Calculated properties

A top Al atom (originally bonded to 5 F) carrying 3 CH3 (the surface has 3 F fewer) on α-AlF3(01-12) at its fivefold site (1.92 nm² cell) was studied in r2SCAN+rVV10 (remark: a state may be metastable; includes a rearrangement of the surface), where its Bader charge of the Al atom equals 2.46 e, its total net charge on the ligands (Bader) equals -2.31 e, its outward relaxation of the Al atom equals 2.44 angstrom, its smallest bond length linking the aluminum atom to the surface equals 1.78 angstrom and its number of bonds anchoring the aluminum atom to the surface that remain equals 1.